Calculated properties

Task: estimate the r²SCAN+rVV10 result for a substrate-free alpha-Al2O3 film (R-3c corundum) with (10-10) orientation and 12 layers of cations (indexed on a 4.8 × 4.8 × 13.0 Å cell, at -2% biaxial strain, bare) (remark: not checked against measurements).
Answer: in-plane normal stress of the equally strained bulk along the 4.66 Å lattice vector (positive in tension) -11.34 GPa, normal stress in the film plane at 90° to the 4.66 Å cell edge for bulk material under identical strain (compression negative) -11.93 GPa, magnitude of the in-plane shear stress along the 4.66 Å cell edge in the bulk crystal at the same strain 0.01 GPa, surface stress along the 4.66 Å cell edge (tensile positive) 5.54 N/m, surface stress in the in-plane direction orthogonal to the 4.66 Å edge of the surface cell (positive values tensile) 6.39 N/m and absolute shear surface stress along the 4.66 Å lattice vector 0.01 N/m

Task: estimate the rev-vdW-DF2 result for Rh(211) with adsorbed BCl3.
Answer: minimum adsorbate–surface Cl–Rh distance 2.42 Å, minimum adsorbate–surface B–Rh distance 2.23 Å and maximum Cl-B bond length within the adsorbate 1.90 Å

Q: What does ωB97M-V//r²SCAN+rVV10 give for adsorbed PH3 on the Si0.5Ge0.5(100)-2×1 surface with singly H-terminated dimers (one H per dimer atom) (coverage 0.82 per nm², intact) (remark: not checked against measurements; one random arrangement of the alloy)?
A: The adsorbate binding energy Eb (more negative = stronger binding) is -0.31 eV.

Task: estimate the DD-PBE0 result for interstitial O2 in amorphous Ga-Zn-O (Ga:Zn = 2:1) (at a site beside a void where it rests at charge 0 as a triplet O2 molecule, with O bonded to Zn at 2.34 Å, Zn at 2.48 Å, and O bonded to Zn at 2.37 Å, Fermi level at the conduction band minimum, against O2 gas) (remark: a learned potential made the glass; not checked against measurements, and a related check on crystals missed; without dispersion; one site in one model; includes a lasting rearrangement of the glass).
Answer: charged-state formation energy (q = 0) 1.18 eV, charged-state formation energy (q = -1) -1.02 eV and charged-state formation energy (q = -2) -2.32 eV

Task: estimate the rev-vdW-DF2 result for PtF3 adsorbed at the (011) face of PtSi with Si termination (axis convention b < a < c) (remark: some starts fell apart, so it may be short-lived).
Answer: minimum adsorbate–surface Pt–Si distance 2.28 Å, nearest-neighbour distance from adsorbate Pt to surface Pt 2.78 Å, minimum adsorbate–surface F–Si distance 1.67 Å and maximum Pt-F bond length within the adsorbate 2.33 Å

Q: What does rev-vdW-DF2 give for the C(CHCH)CHCHCHCHCH ring adsorbed on Ru(10-11) (remark: this method missed its lab check)?
A: The E_f (vs. CH4(g), H2(g)) is 5.31 eV.

Task: estimate the ωB97M-V/SMD//B3LYP-D4 with no outer waters result for [GeF(OH)3(H2O)] in water (trigonal bipyramidal, singlet).
Answer: HOMO energy -11.513 eV, E_LUMO (possibly a diffuse state) 0.501 eV, ΔG_solv (implicit solvent) -95.8 kJ mol⁻¹ and total dipole μ_tot 6.51 D

Task: estimate the r²SCAN result for an O atom (neighbours Ga at 1.89 Å (which has 3 O), Zn at 1.98 Å (4 O), Zn at 2.07 Å (4 O), In at 2.27 Å (6 O); 2.43 Å from the defect) at an O vacancy (charge 0; the missing O was bonded to 2 Ga and 1 Zn; nearest metals Ga at 1.4 Å, Ga at 1.4 Å, Zn at 2.1 Å, In at 3.1 Å and Zn at 3.2 Å) in amorphous In-Ga-Zn oxide (In:Ga:Zn = 1:1:2) (remark: such values missed their lab check; a learned potential made the glass).
Answer: oxygen-17 quadrupolar coupling C_Q -2.53 MHz and electric-field-gradient (EFG) asymmetry η 0.85